Simulation summary

When dolomite-type BaTi(BO3)2 in R-3 is calculated with r2SCAN, for its lowest face, the γs is 0.64 J/m2 and the ionisation potential (IP) of the facet is 6.17 eV.